| crystal | case | functional | remark | minimum C–Si bond length [Å] | longest C–Si bond [Å] | d(C–B_ads) [Å] |
|---|---|---|---|---|---|---|
| clean hexagonal 4H-SiC(11-20) | surface C atom (bonded to 3 Si, and to B of the adsorbate; 0.1 Å above the adsorbate-free surface's top heavy atom) beside reacted BCl3 (split into BCl2 (on C and Si) and Cl (on Si)), at a coverage of 0.93/nm² | r2SCAN+rVV10 | other products may be lower | 1.87 | 1.97 | 1.52 |